We ran LDA on NaPH$_{2}$ (sodium phosphanide) in Imm2, No. 44 (remark: doubtful: it includes the strain energy of another functional's geometry) and found that its formation energy per atom is -0.23 eV atom⁻¹. We ran r2SCAN on Ga$_{2}$Al$_{3}$P$_{3}$Sb$_{2}$ in Imm2, No. 44 and found that its formation energy per atom is -0.43 eV atom⁻¹. When TaNbC$_{2}$ in P-6, No. 174 is calculated with PET-MAD-S 1.6 (machine-learned potential), the formation energy per atom is -0.28 eV atom⁻¹. When KTlGeCl$_{5}$Br in Imm2, No. 44 is calculated with r2SCAN, the formation energy per atom is -1.32 eV atom⁻¹. When WVS3Se in P3m1 is calculated with PBEsol (remark: doubtful: it includes the strain energy of another functional's geometry), the formation energy per atom is -0.88 eV atom⁻¹. When CuAuHgSiSe$_{4}$ in I-4, No. 82 is calculated with LDA, the formation energy per atom is -0.20 eV atom⁻¹. We ran HSE06 on Sr$_{2}$SiO$_{4}$ (distrontium silicate) in I4/mmm, No. 139 and found that its formation energy per atom is -2.88 eV atom⁻¹. In experiments on Sr2SiO4 (phase not stated), the formation enthalpy is -2305 kJ/mol. We ran HSE06 on BaLaAl$_{2}$Ge$_{2}$ in P-3m1, No. 164 (remark: doubtful: it includes the strain energy of another functional's geometry) and found that its formation energy per atom is -0.65 eV atom⁻¹. We ran MACE-MPA-0 (machine-learned potential) on SrCaMgN6C6O6 in R3 and found that its formation energy per atom is -1.31 eV atom⁻¹. We ran HSE06 on MgCdZnTe3 in Cm and found that its formation energy per atom is -0.75 eV atom⁻¹. When PbZn$_{3}$Te$_{4}$ in P-43m, No. 215 is calculated with mBEEF, the formation energy per atom is -0.36 eV atom⁻¹. We ran SevenNet-l3i5 (machine-learned potential) on TaW3 in Immm and found that its formation energy per atom is -0.12 eV atom⁻¹. When Ca$_{2}$Fe$_{2}$OS$_{2}$F$_{2}$ in I4/mmm, No. 139 is calculated with LDA (remark: doubtful: it includes the strain energy of another functional's geometry), the formation energy per atom is -2.19 eV atom⁻¹. We ran HSE06 on Hf$_{3}$BN$_{2}$ in Immm, No. 71 and found that its formation energy per atom is -1.48 eV atom⁻¹. We ran LDA on InB3N4 in Cm (remark: doubtful: it includes the strain energy of another functional's geometry) and found that its formation energy per atom is -1.06 eV atom⁻¹. When YSc2In3Te6 in C2/m is calculated with r²SCAN+SOC, the formation energy per atom is -1.05 eV atom⁻¹. We ran r2SCAN on LiAgS in Cmme, No. 67 and found that its formation energy per atom is -0.85 eV atom⁻¹. When AgBa$_{2}$ReO$_{6}$ in Fm-3m, No. 225 is calculated with r2SCAN, the formation energy per atom is -2.17 eV atom⁻¹. We ran PET-OMat-S (machine-learned potential) on Y$_{2}$S$_{2}$Te in P-3m1, No. 164 and found that its formation energy per atom is -1.87 eV atom⁻¹. We ran r2SCAN on Nb$_{2}$Ni$_{3}$Pt in C2, No. 5 and found that its formation energy per atom is -0.36 eV atom⁻¹. We ran optB86b-vdW on BaWP3 in C2/m (remark: doubtful: it includes the strain energy of another functional's geometry) and found that its formation energy per atom is -0.38 eV atom⁻¹. We ran PBEsol on Cs$_{2}$Li$_{2}$TiTe$_{4}$ in C222, No. 21 and found that its formation energy per atom is -0.99 eV atom⁻¹. When Ti$_{3}$Ru$_{2}$Au in P4/mmm, No. 123 is calculated with PBEsol, the formation energy per atom is -0.60 eV atom⁻¹. When hR24-tungsten triboride in R-3m, No. 166 is calculated with r²SCAN+rVV10 (remark: doubtful: it includes the strain energy of another functional's geometry), the formation energy per atom is -0.30 eV atom⁻¹. When Sc$_{3}$SiTe$_{2}$ in Immm, No. 71 is calculated with r2SCAN, the formation energy per atom is -1.20 eV atom⁻¹. When Mg$_{4}$AgPt$_{3}$Sb$_{4}$ in P-43m, No. 215 is calculated with r²SCAN-L, the formation energy per atom is -0.59 eV atom⁻¹. When ZrPtPd$_{2}$ in Cmcm, No. 63 is calculated with LDA (remark: doubtful: it includes the strain energy of another functional's geometry), the formation energy per atom is -0.95 eV atom⁻¹. When MgSnSi$_{2}$Sb$_{4}$ in I-4, No. 82 is calculated with PBEsol, the formation energy per atom is 0.15 eV atom⁻¹. We ran SevenNet-l3i5 (machine-learned potential) on Hf$_{2}$CB in I4$_{1}$/amd, No. 141 and found that its formation energy per atom is -0.74 eV atom⁻¹. When Nb$_{2}$Pt$_{3}$ in I4/mmm, No. 139 is calculated with SCAN+rVV10, the formation energy per atom is -0.76 eV atom⁻¹. We ran SevenNet-l3i5 (machine-learned potential) on Mg$_{6}$NPAs$_{2}$ in Fm-3m, No. 225 and found that its formation energy per atom is -0.58 eV atom⁻¹. When Rb$_{2}$CaSnO$_{4}$ in P2/m, No. 10 is calculated with r2SCAN, the formation energy per atom is -2.07 eV atom⁻¹.